DFT results

| crystal | system | method | remark | dopant segregation energy referenced to the central layers of the film (negative values favour segregation) [eV per Al] |
|---|---|---|---|---|
| a free-standing (101) film of 6 cation layers cut from tetragonal (P42/nmc) HfO2 | indexed on a 3.6 × 3.6 × 5.2 Å cell, with 2 H2O taken up on each face, doped with 2 Al for Hf and 1 O vacancy per 45 Å² cell, dopants in the second cation layer at the face with the lower vacuum level before doping | LDA on r2SCAN+rVV10 geometries | the same calculation in r2SCAN+rVV10 missed its lab check; includes the doped film's leaving its phase | -0.004 |